## MAX-phase GaNTi2 (10-10), 7.7 Å thin film
r2SCAN meta-GGA results
E_vac − EF: 4.05 eV

## LiO3 (1 0 0) (space group No. 44), 4.1 Å thin film
r2SCAN meta-GGA results
E_vac − EF: 5.37 eV

## In5SSe2Te2 (11-20) (space group No. 160), 4.2 Å thin film
GGA-PBEsol results
E_vac − EF: 4.56 eV

## La2MgO6V (11-20) (space group No. 148), 11.1 Å thin film
GGA-PBEsol results
E_vac − EF: 3.55 eV

## Cu2Al5 (space group I4/mmm), (101) surface, 8.3 Å film
HSEsol results
E_vac − EF: 4.08 eV

## Zr3Au2Zn4, (001) film, about 14 Å thick ({10-11} on the underlying hexagonal axes), with Hg for the outermost Zn
GGA-PBEsol results
E_vac − EF: 4.40 eV

## Ge2MgSrZn2 (11-20) (space group No. 164), 6.4 Å thin film
r2SCAN meta-GGA results
E_vac − EF: 4.08 eV

## CuHf6Te2 (10-10) (space group No. 189), 13.0 Å thin film
r2SCAN+D3(BJ)-ATM results
E_vac − EF: 3.73 eV

## C4HfSi2W (11-20) (space group No. 156), 4.8 Å thin film
r2SCAN meta-GGA results
E_vac − EF: 3.98 eV

## GaMgSc (10-10) (space group No. 189), 12.0 Å thin film
r2SCAN meta-GGA results
E_vac − EF: 3.50 eV

## PtTa (1 1 0) (space group No. 129), 9.4 Å thin film
r2SCAN meta-GGA results
E_vac − EF: 4.71 eV

## C5Ta2Zr3 (1 0 0) (space group No. 12), 4.7 Å thin film
HSE06 hybrid DFT results
E_vac − EF: 4.80 eV

## WNi3 (space group P63/mmc), (10-10) surface, 8.7 Å film
vdW-DF-cx results
E_vac − EF: 4.69 eV

## PdAu2Sn6 (space group C2/m), (100) surface, 10.1 Å film
HSE06 hybrid DFT results
E_vac − EF: 4.43 eV

## InNiY (10-10) (space group No. 189), 6.4 Å thin film
r2SCAN meta-GGA results
E_vac − EF: 3.01 eV

## Hf4N4Nb (0 0 1) (space group No. 87), 4.5 Å thin film
HSEsol results
E_vac − EF: 2.79 eV

## Ir3Sn4, (10-11) slab, roughly 7 angstroms thick
HSE06 hybrid DFT results
E_vac − EF: 4.35 eV

## Nb2W5 (0001) (space group No. 166), 12.9 Å thin film
optB88-vdW results
E_vac − EF: 4.39 eV

## CuHfSc2 (1 1 0) (space group No. 123), 8.9 Å thin film
TASK results
E_vac − EF: 2.67 eV

## ordered BaSn0.5Ge0.5 (0 1 0) (space group No. 38), 7.7 Å thin film
GGA-PBEsol results
E_vac − EF: 3.10 eV

## AgCu9 (space group C2/m), (100) surface, 4.0 Å film
GGA-PBEsol results
E_vac − EF: 4.39 eV

## Cr3Si4 (1 1 0) (space group No. 139), 6.4 Å thin film
DFT-LDA results
E_vac − EF: 4.73 eV

## La2Pd2SiAs (space group P-6m2), (11-20) surface, 4.3 Å film
GGA-PBEsol results
E_vac − EF: 3.75 eV

## EuIrSn2 (0 1 0) (space group No. 63), 5.5 Å thin film
GGA-PBEsol results
E_vac − EF: 3.19 eV